r2SCAN meta-GGA gives Zr4IrRh2Co (Pm) an average bond length from Ir to its 11 closest atoms of 2.872 Å.

HSE03 gives a neutral Rh vacancy (next to 4 Mg, 6 Rh and 4 Ti) in MgTi2Rh3 (P4/mmm) (24-atom cell) a D(E) averaged from about 0.4 eV below to about 0.4 eV above E<sub>F</sub> of 0.537 states/eV per atom.

SevenNet-l3i5 (machine-learned potential) gives arsenic replacing sulfur in ordered KNaS<sub>0.5</sub>Se<sub>0.5</sub> (#99) (1/4 substitution) a substitutional energy of 2.52 eV.

HSE06 hybrid DFT gives bismuth replacing cadmium in chalcopyrite As<sub>2</sub>CdSi (#122) (1/8 substitution) (remark: doubtful: it includes the strain energy of another functional's geometry) a substitutional energy of 2.48 eV.

MACE-MPA-0 (machine-learned potential) gives gold replacing silver in AgBaMg<sub>2</sub>Zn (#107) (1/9 substitution) a substitutional energy of -0.97 eV.

r2SCAN+D3(BJ) predicts that Cd3Zn2S2Se3 (R3m) has a hole eff. mass (directional harmonic avg.) of 0.359 m₀.

r2SCAN meta-GGA predicts that bismuth replacing iridium in Ir<sub>3</sub>Nb (#221) (1/24 substitution) has an a of 3.925 Å, a ⟨d<sub>NN</sub>⟩ (dopant site, 12-fold coordination) of 2.863 Å and a ΔV<sub>atom</sub>/V<sub>atom</sub> of 2.019 %.

TM gives rhenium replacing copper in Cu<sub>3</sub>Sn (#194) (1/18 substitution) a D(E) averaged from about 0.4 eV below to about 0.4 eV above E<sub>F</sub> of 0.360 states/eV per atom.

r2SCAN+D3(BJ) gives ordered In<sub>0.8</sub>Al<sub>0.2</sub>P<sub>0.8</sub>Sb<sub>0.2</sub> (11-20) (#8) (8.4-Å-thick slab) (remark: doubtful: it includes the strain energy of another functional's geometry) a surface energy γ of 0.68 J/m2.

DFT-LDA gives Ag substituting for Co in C15 TiCo2 (Fd-3m) (1 in 16) (remark: doubtful: it includes the strain energy of another functional's geometry) a substitutional energy of 2.08 eV.

HSE06 hybrid DFT gives gallium replacing indium (next to 1 As and 3 Sb) in ordered In<sub>0.75</sub>Al<sub>0.25</sub>As<sub>0.5</sub>Sb<sub>0.5</sub> (#160) (1/12 substitution) (remark: doubtful: it includes the strain energy of another functional's geometry) a substitutional energy of -0.26 eV.

r2SCAN+SOC predicts that gallium replacing cadmium (site 2 of 5) in ordered Cd<sub>0.875</sub>Zn<sub>0.125</sub>S (#38) (1/14 substitution) (remark: doubtful: it includes the strain energy of another functional's geometry) has a substitutional energy of 1.02 eV.